Calculated properties

HfVW2 [Cmmm] / hybrid DFT (HSE06) (remark: without LO-TO splitting) / top zone-centre optical mode: 253 cm^-1
ZrCuSn [P6_3mc] / DFT (r2SCAN) (remark: without LO-TO splitting) / top zone-centre optical mode: 211 cm^-1